DFT results

α-Al2O3 (space group R-3c), Te on O's site, net spin 1 μB at charge +5 and 0 μB at charge +4, in a metastable form at charge +4
functional: DD-r²SCAN
remark: it has rearranged away from the named sites; an unsure charge correction
mass-weighted atomic displacement between the relaxed +5 and +4 charge states: 2.40 amu^½ Å
maximum ionic displacement between the +5 and +4 charge states: 0.16 Å